formula  space group  case  method  remark  result
cubic AlAs  -  O atom occupying an As lattice site (O_As), q = +1, O relaxed off-site, no electron–phonon scattering, defect density 1e20 cm⁻³  PBEsol (partly with r2SCAN force constants) + T-matrix and Boltzmann transport  the same calculation in r2SCAN missed its lab check on dopants that give free carriers; the defect's scattering is probably a little low  average phonon-defect scattering rate at 0.5 THz 0.057 ns⁻¹; average phonon-defect scattering rate at 1 THz 1.1 ns⁻¹; average phonon-defect scattering rate at 1.5 THz 9.1 ns⁻¹; average phonon-defect scattering rate at 2 THz 55 ns⁻¹; average phonon-defect scattering rate at 3 THz 110 ns⁻¹; average phonon-defect scattering rate at 4 THz 110 ns⁻¹
3C-SiC  F-43m  Br atom occupying a C lattice site (Br_C), N_defect = 1e20 cm^-3, charge state +3, free-carrier scattering omitted  HSE06 (partly with r2SCAN force constants) + T-matrix and Boltzmann transport  the same calculation in r2SCAN missed its lab check on dopants that give free carriers; the defect's scattering is probably a little low; from a small supercell, whose images affect the defect strongly  average phonon-defect scattering rate at 2 THz 0.63 ns⁻¹; average phonon-defect scattering rate at 3 THz 5.2 ns⁻¹; average phonon-defect scattering rate at 4 THz 51 ns⁻¹; average phonon-defect scattering rate at 6 THz 180 ns⁻¹; average phonon-defect scattering rate at 8 THz 120 ns⁻¹; average phonon-defect scattering rate at 12 THz 110 ns⁻¹
β-Ga2O3  C2/m  N on O's site, threefold (two tetrahedral Ga neighbors) O site, charge +1, N relaxed off the site, no free-carrier scattering, 1e20 defects/cm³  PBEsol (partly with r2SCAN force constants) + T-matrix and Boltzmann transport  the same calculation in r2SCAN missed its lab check on dopants that give free carriers; the defect's scattering is probably a little low  average phonon-defect scattering rate at 1.5 THz 1.0 ns⁻¹; average phonon-defect scattering rate at 2 THz 5.4 ns⁻¹; average phonon-defect scattering rate at 3 THz 23 ns⁻¹; average phonon-defect scattering rate at 4 THz 68 ns⁻¹; average phonon-defect scattering rate at 6 THz 87 ns⁻¹
alpha-Al2O3  R-3c  As on Al's site, charge +2, no free-carrier scattering, 1e20 defects/cm³  HSE06 (partly with r2SCAN force constants) + T-matrix and Boltzmann transport  the same calculation in r2SCAN missed its lab check on dopants that give free carriers; the defect's scattering is probably a little low  average phonon-defect scattering rate at 2 THz 0.38 ns⁻¹; average phonon-defect scattering rate at 3 THz 2.4 ns⁻¹; average phonon-defect scattering rate at 4 THz 11 ns⁻¹; average phonon-defect scattering rate at 6 THz 150 ns⁻¹; average phonon-defect scattering rate at 8 THz 120 ns⁻¹; average phonon-defect scattering rate at 12 THz 130 ns⁻¹
zinc-blende GeSi  F-43m  Sn on Si's site, ordered model, neutral, 1e20 defects/cm³  HSE06 (partly with r2SCAN force constants) + T-matrix and Boltzmann transport  the same calculation in r2SCAN missed its lab check; the real, disordered material conducts heat much less well  average phonon-defect scattering rate at 0.5 THz 0.017 ns⁻¹; average phonon-defect scattering rate at 1 THz 0.36 ns⁻¹; average phonon-defect scattering rate at 1.5 THz 3.7 ns⁻¹; average phonon-defect scattering rate at 2 THz 72 ns⁻¹; average phonon-defect scattering rate at 3 THz 60 ns⁻¹; average phonon-defect scattering rate at 4 THz 39 ns⁻¹
ZnInGaO4  R3m  B atom occupying an In lattice site (B_In), ordered structure, neutral defect, B relaxed off-site, resembling an interstitial–vacancy pair, defect concentration 1×10²⁰ cm⁻³  HSE06 (partly with r2SCAN force constants) + T-matrix and Boltzmann transport  the same calculation in r2SCAN missed its lab check; the real, disordered material conducts heat much less well  average phonon-defect scattering rate at 0.5 THz 0.13 ns⁻¹; average phonon-defect scattering rate at 1 THz 2.2 ns⁻¹; average phonon-defect scattering rate at 1.5 THz 13 ns⁻¹; average phonon-defect scattering rate at 2 THz 46 ns⁻¹; average phonon-defect scattering rate at 3 THz 80 ns⁻¹; average phonon-defect scattering rate at 4 THz 140 ns⁻¹
zinc-blende BN  -  Na atom occupying a B lattice site (Na_B), N_defect = 1e20 cm^-3, charge state -2, free-carrier scattering omitted  r2SCAN + T-matrix and Boltzmann transport  this method missed its lab check on dopants that give free carriers; the defect's scattering is probably a little low  average phonon-defect scattering rate at 3 THz 0.52 ns⁻¹; average phonon-defect scattering rate at 4 THz 2.1 ns⁻¹; average phonon-defect scattering rate at 6 THz 36 ns⁻¹; average phonon-defect scattering rate at 8 THz 560 ns⁻¹; average phonon-defect scattering rate at 12 THz 110 ns⁻¹; average phonon-defect scattering rate at 16 THz 130 ns⁻¹
ZB InP  -  Co atom occupying an In lattice site (Co_In), defect conc. 1E20/cm3, q = -1, 3 unpaired e⁻, excl. free-carrier scattering  HSE06 (partly with r2SCAN force constants) + T-matrix and Boltzmann transport  the same calculation in r2SCAN missed its lab check on dopants that give free carriers; the defect's scattering is probably a little low; leaves out scattering by the defect's spin or reorientation  average phonon-defect scattering rate at 0.5 THz 0.022 ns⁻¹; average phonon-defect scattering rate at 1 THz 0.43 ns⁻¹; average phonon-defect scattering rate at 1.5 THz 3.0 ns⁻¹; average phonon-defect scattering rate at 2 THz 19 ns⁻¹; average phonon-defect scattering rate at 3 THz 73 ns⁻¹
m-HfO2  -  S atom occupying an O lattice site (S_O), uncharged defects at 1×10^20 cm^-3, S relaxed away from the 3-coordinated O lattice site  PBEsol (partly with r2SCAN force constants) + T-matrix and Boltzmann transport  the same calculation in r2SCAN missed its lab check; the host's anharmonic force constants fit less well than usual  average phonon-defect scattering rate at 1.5 THz 2.2 ns⁻¹; average phonon-defect scattering rate at 2 THz 9.4 ns⁻¹; average phonon-defect scattering rate at 3 THz 47 ns⁻¹; average phonon-defect scattering rate at 4 THz 61 ns⁻¹; average phonon-defect scattering rate at 6 THz 98 ns⁻¹; average phonon-defect scattering rate at 8 THz 120 ns⁻¹
wurtzite AlN  P63mc  interstitial Fe, neutral, 2 unpaired electrons, 1e20 defects/cm³  r2SCAN + T-matrix and Boltzmann transport  this method missed its lab check; leaves out scattering by the defect's spin or reorientation  average phonon-defect scattering rate at 2 THz 1.0 ns⁻¹; average phonon-defect scattering rate at 3 THz 10 ns⁻¹; average phonon-defect scattering rate at 4 THz 170 ns⁻¹; average phonon-defect scattering rate at 6 THz 170 ns⁻¹; average phonon-defect scattering rate at 8 THz 120 ns⁻¹; average phonon-defect scattering rate at 12 THz 94 ns⁻¹
bromellite (BeO)  -  N atom occupying an O lattice site (N_O), N_defect = 1e20 cm^-3, charge state -1, free-carrier scattering omitted  r2SCAN + T-matrix and Boltzmann transport  this method missed its lab check on dopants that give free carriers; the defect's scattering is probably a little low; the change in the bonds probably reaches beyond the atoms calculated  average phonon-defect scattering rate at 3 THz 0.026 ns⁻¹; average phonon-defect scattering rate at 4 THz 0.11 ns⁻¹; average phonon-defect scattering rate at 6 THz 0.74 ns⁻¹; average phonon-defect scattering rate at 8 THz 2.6 ns⁻¹; average phonon-defect scattering rate at 12 THz 22 ns⁻¹; average phonon-defect scattering rate at 16 THz 28 ns⁻¹
zinc-blende BP  F-43m  vacancy on the P sublattice, N_defect = 1e20 cm^-3, charge state +1, free-carrier scattering omitted  HSE06 (partly with r2SCAN force constants) + T-matrix and Boltzmann transport  the same calculation in r2SCAN missed its lab check on dopants that give free carriers; from a small supercell, whose images affect the defect strongly; a lower structure may have been missed; this charge state may not be the stable one  average phonon-defect scattering rate at 1.5 THz 0.31 ns⁻¹; average phonon-defect scattering rate at 2 THz 1.0 ns⁻¹; average phonon-defect scattering rate at 3 THz 5.8 ns⁻¹; average phonon-defect scattering rate at 4 THz 23 ns⁻¹; average phonon-defect scattering rate at 6 THz 190 ns⁻¹; average phonon-defect scattering rate at 8 THz 180 ns⁻¹
MgO  Fm-3m  Sr on Mg's site, neutral, 1e20 defects/cm³  PBEsol (partly with r2SCAN force constants) + T-matrix and Boltzmann transport  the same calculation in r2SCAN missed its lab check  average phonon-defect scattering rate at 2 THz 0.94 ns⁻¹; average phonon-defect scattering rate at 3 THz 6.3 ns⁻¹; average phonon-defect scattering rate at 4 THz 53 ns⁻¹; average phonon-defect scattering rate at 6 THz 130 ns⁻¹; average phonon-defect scattering rate at 8 THz 93 ns⁻¹; average phonon-defect scattering rate at 12 THz 190 ns⁻¹
B4 ZnO  -  Li interstitial defect (Li_i), N_defect = 1e20 cm^-3, charge state +1, free-carrier scattering omitted  r2SCAN + T-matrix and Boltzmann transport  this method missed its lab check on dopants that give free carriers; the defect's scattering is probably a little low  average phonon-defect scattering rate at 1.5 THz 1.4 ns⁻¹; average phonon-defect scattering rate at 2 THz 5.8 ns⁻¹; average phonon-defect scattering rate at 3 THz 53 ns⁻¹; average phonon-defect scattering rate at 4 THz 64 ns⁻¹
bixbyite In2O3  Ia-3  Nb atom occupying an In lattice site (Nb_In), In position of site symmetry C2, defect charge +2, defect density 1E20/cm³, electron-phonon scattering not included  HSE06 (partly with r2SCAN force constants) + T-matrix and Boltzmann transport  the same calculation in r2SCAN missed its lab check on dopants that give free carriers; the defect's scattering is probably a little low  average phonon-defect scattering rate at 0.5 THz 0.022 ns⁻¹; average phonon-defect scattering rate at 1 THz 0.35 ns⁻¹; average phonon-defect scattering rate at 1.5 THz 1.8 ns⁻¹; average phonon-defect scattering rate at 2 THz 6.2 ns⁻¹; average phonon-defect scattering rate at 3 THz 50 ns⁻¹; average phonon-defect scattering rate at 4 THz 61 ns⁻¹
cubic BAs  F-43m  Ge on B's site, charge +1, no free-carrier scattering, 1e20 defects/cm³  r2SCAN + T-matrix and Boltzmann transport  this method missed its lab check on dopants that give free carriers  average phonon-defect scattering rate at 1.5 THz 0.23 ns⁻¹; average phonon-defect scattering rate at 2 THz 0.91 ns⁻¹; average phonon-defect scattering rate at 3 THz 14 ns⁻¹; average phonon-defect scattering rate at 4 THz 130 ns⁻¹; average phonon-defect scattering rate at 6 THz 48 ns⁻¹; average phonon-defect scattering rate at 8 THz 21 ns⁻¹
zinc-blende AlP  -  Ge atom occupying an Al lattice site (Ge_Al), N_defect = 1e20 cm^-3, charge state +1, free-carrier scattering omitted  HSE06 (partly with r2SCAN force constants) + T-matrix and Boltzmann transport  the same calculation in r2SCAN missed its lab check on dopants that give free carriers; the defect's scattering is probably a little low  average phonon-defect scattering rate at 1 THz 0.11 ns⁻¹; average phonon-defect scattering rate at 1.5 THz 0.64 ns⁻¹; average phonon-defect scattering rate at 2 THz 2.6 ns⁻¹; average phonon-defect scattering rate at 3 THz 31 ns⁻¹; average phonon-defect scattering rate at 4 THz 57 ns⁻¹; average phonon-defect scattering rate at 6 THz 29 ns⁻¹
zinc-blende InAs  -  vacancy on the In sublattice, N_defect = 1e20 cm^-3, charge state -3, free-carrier scattering omitted  PBEsol (partly with r2SCAN force constants) + T-matrix and Boltzmann transport  the same calculation in r2SCAN missed its lab check on dopants that give free carriers; the defect's scattering is probably a little low; from a small supercell, whose images affect the defect strongly; the host's gap nearly or wholly closes in this functional; a lower structure may have been missed; this charge state may not be the stable one  average phonon-defect scattering rate at 0.5 THz 1.3 ns⁻¹; average phonon-defect scattering rate at 1 THz 49 ns⁻¹; average phonon-defect scattering rate at 1.5 THz 85 ns⁻¹; average phonon-defect scattering rate at 2 THz 96 ns⁻¹
AlSb  F-43m  interstitial O, charge -2, no free-carrier scattering, 1e20 defects/cm³  r2SCAN + T-matrix and Boltzmann transport  this method missed its lab check on dopants that give free carriers; the defect's scattering is probably a little low  average phonon-defect scattering rate at 0.5 THz 0.21 ns⁻¹; average phonon-defect scattering rate at 1 THz 3.9 ns⁻¹; average phonon-defect scattering rate at 1.5 THz 40 ns⁻¹; average phonon-defect scattering rate at 2 THz 95 ns⁻¹; average phonon-defect scattering rate at 3 THz 120 ns⁻¹
zinc-blende ZnSe  F-43m  B on Zn's site, charge +1, no free-carrier scattering, 1e20 defects/cm³  HSE06 (partly with r2SCAN force constants) + T-matrix and Boltzmann transport  the same calculation in r2SCAN missed its lab check on dopants that give free carriers; the defect's scattering is probably a little low  average phonon-defect scattering rate at 0.5 THz 0.037 ns⁻¹; average phonon-defect scattering rate at 1 THz 0.86 ns⁻¹; average phonon-defect scattering rate at 1.5 THz 7.8 ns⁻¹; average phonon-defect scattering rate at 2 THz 33 ns⁻¹; average phonon-defect scattering rate at 3 THz 76 ns⁻¹
diamond cubic Si  -  vacancy on the Si sublattice, N_defect = 1e20 cm^-3, charge state +2, free-carrier scattering omitted  HSE06 (partly with r2SCAN force constants) + T-matrix and Boltzmann transport  the same calculation in r2SCAN missed its lab check on dopants that give free carriers; the change in the bonds probably reaches beyond the atoms calculated; from a small supercell, whose images affect the defect strongly; a lower structure may have been missed; this charge state may not be the stable one; rough, as an atom is too loosely held to be harmonic  average phonon-defect scattering rate at 1 THz 2.7 ns⁻¹; average phonon-defect scattering rate at 1.5 THz 40 ns⁻¹; average phonon-defect scattering rate at 2 THz 830 ns⁻¹; average phonon-defect scattering rate at 3 THz 130 ns⁻¹; average phonon-defect scattering rate at 4 THz 160 ns⁻¹; average phonon-defect scattering rate at 6 THz 140 ns⁻¹
rutile SnO2  P42/mnm  Ga on Sn's site, charge -1, no free-carrier scattering, 1e20 defects/cm³  HSE06 (partly with r2SCAN force constants) + T-matrix and Boltzmann transport  the same calculation in r2SCAN missed its lab check on dopants that give free carriers; the defect's scattering is probably a little low  average phonon-defect scattering rate at 1.5 THz 0.42 ns⁻¹; average phonon-defect scattering rate at 2 THz 1.3 ns⁻¹; average phonon-defect scattering rate at 3 THz 6.5 ns⁻¹; average phonon-defect scattering rate at 4 THz 27 ns⁻¹; average phonon-defect scattering rate at 6 THz 19 ns⁻¹; average phonon-defect scattering rate at 8 THz 26 ns⁻¹
diamond (C)  -  Cl on a lattice site (Cl_C), defect conc. 1E20/cm3, q = -1, 2 unpaired e⁻, excl. free-carrier scattering  r2SCAN + T-matrix and Boltzmann transport  this method missed its lab check on dopants that give free carriers; leaves out scattering by the defect's spin or reorientation  average phonon-defect scattering rate at 4 THz 0.75 ns⁻¹; average phonon-defect scattering rate at 6 THz 6.3 ns⁻¹; average phonon-defect scattering rate at 8 THz 82 ns⁻¹; average phonon-defect scattering rate at 12 THz 150 ns⁻¹; average phonon-defect scattering rate at 16 THz 140 ns⁻¹; average phonon-defect scattering rate at 24 THz 150 ns⁻¹
zinc-blende GaP  F-43m  H interstitial defect (H_i), N_defect = 1e20 cm^-3, charge state -1, free-carrier scattering omitted  r2SCAN + T-matrix and Boltzmann transport  this method missed its lab check on dopants that give free carriers; the defect's scattering is probably a little low  average phonon-defect scattering rate at 0.5 THz 0.016 ns⁻¹; average phonon-defect scattering rate at 1 THz 0.37 ns⁻¹; average phonon-defect scattering rate at 1.5 THz 7.0 ns⁻¹; average phonon-defect scattering rate at 2 THz 160 ns⁻¹; average phonon-defect scattering rate at 3 THz 56 ns⁻¹